Simulation summary

When the (101) facet of erbium cobalt silicide (ErCoSi) (No. 62) is calculated with RPBE (remark: on (101), next to Co, Er and Si), the dissociative chemisorption energy of N2 with fragments on neighbouring sites at the RPBE level is -0.85 eV.
We ran RPBE on the (010) facet of manganese iron silicide (Mn2Fe7Si3) (No. 63) (remark: on (010), next to Fe, Mn and Si) and found that its dissociative chemisorption energy of N2 with fragments on neighbouring sites at the RPBE level is -0.67 eV.
When the (001) facet of vanadium manganese phosphide (VMnP) (No. 129) is calculated with RPBE (remark: on (001), next to P and V), the dissociative chemisorption energy of N2 with fragments on neighbouring sites at the RPBE level is 1.10 eV.
We ran RPBE on the (010) facet of intermetallic Mg3MnCo4Ni (No. 74) (remark: on the Mn side of (010), next to Co, Mg and Mn) and found that its dissociative chemisorption energy of N2 with fragments on neighbouring sites at the RPBE level is -0.01 eV.